Simulation summary

Within PBEsol, the (100) face of WLiRbO4 (I-4, No. 82) (5.8-Å-thick slab) is found to have a computed E_g of 4.88 eV. Within r2SCAN, a neutral Ga vacancy (V_Ga) (site 3 of 3) in Ga6PAs5 (P-4m2, No. 115) (24-atom host supercell, chemical potentials taken from the elemental phases) is found to have a formation energy of 4.15 eV. CoNi2Cu (I4/mmm) was studied in PBEsol+DMFT, where its largest long-lived d-shell local moment in the paramagnetic state equals 1.330 μ_B, its maximum short-time (τ = 0) d-shell moment equals 1.738 μ_B and its quasiparticle mass enhancement factor m*/m_b equals 3.157. Within r²SCAN+SOC, a neutral Pd vacancy (V_Pd) in Zn5Pd4Sr2 (Fmmm, No. 69) (33-atom host supercell, chemical potentials taken from the elemental phases) (remark: doubtful: it includes the strain energy of another functional's geometry) is found to have a formation energy of 1.68 eV. Within HSE06, the (11-20) face of SnLiCsCl6 (P312, No. 149) (6.5-Å-thick slab) is found to have a surface energy γ of 0.05 J m-2. Within r2SCAN, SrMgPt2Zn (I-4m2) is found to have a formation enthalpy of -0.81 eV atom⁻¹. A (0001)-oriented film of AcAt3 (approximately 12 Å thick) was studied in PBEsol, where its cell parameter a equals 9.088 Å, its average distance from each atom to its closest neighbor equals 3.407 Å and its distance between the outermost atomic planes equals 10.42 Å. Within HSE06+D3(BJ), Au2SeCl2 (P-1, No. 2) is found to have a computed largest gap near E_F of 1.443 eV and a computed gap between the highest occupied and lowest unoccupied levels of 0.554 eV.